## Ag₂BeSnSe₄ (space group I4̄2m)
HSE06 with spin-orbit coupling where it matters, at 300 K results
density-of-states mass of the electrons in HSE06: 0.14 mₑ

## orthorhombic La₂TiO₅, carriers: electrons
HSE06 with spin-orbit coupling where it matters, at 300 K results
density-of-states mass of the electrons in HSE06: 4.03 mₑ

## BaCd₂O₃ (space group Imm2), carriers: electrons
HSE06 with spin-orbit coupling where it matters, at 300 K results
density-of-states mass of the electrons in HSE06: 0.29 mₑ

## CaSnO₃ (calcium stannate) (space group R3̄)
HSE06 with spin-orbit coupling where it matters, at 300 K results
density-of-states mass of the electrons in HSE06: 0.38 mₑ

## CaZn₂As₂ (space group P3̄m1), carriers: electrons
HSE06 with spin-orbit coupling where it matters, at 300 K results
density-of-states mass of the electrons in HSE06: 0.39 mₑ

## KZn₄P₃ (space group R3̄m)
HSE06 with spin-orbit coupling where it matters, at 300 K results
density-of-states mass of the electrons in HSE06: 2.08 mₑ

## chalcopyrite AgGaSe2 (space group I-42d)
HSE06 with spin-orbit coupling where it matters, at 300 K results
density-of-states mass of the electrons in HSE06: 0.12 mₑ

## ZnGa₄As₄S (space group R3m)
HSE06 with spin-orbit coupling where it matters, at 300 K results
density-of-states mass of the electrons in HSE06: 0.08 mₑ

## chalcopyrite MgSnAs2 (space group I-42d), carriers: electrons
HSE06 with spin-orbit coupling where it matters, at 300 K results
density-of-states mass of the electrons in HSE06: 0.09 mₑ

## KZnP (space group P63/mmc)
HSE06 with spin-orbit coupling where it matters, at 300 K results
density-of-states mass of the electrons in HSE06: 0.21 mₑ

## 2H-WSe2 (space group P63/mmc)
HSE06 with spin-orbit coupling where it matters, at 300 K results
density-of-states mass of the electrons in HSE06: 1.62 mₑ

## BaAu₂GeSe₄ (space group C222₁), carriers: electrons
HSE06 with spin-orbit coupling where it matters, at 300 K results
density-of-states mass of the electrons in HSE06: 0.50 mₑ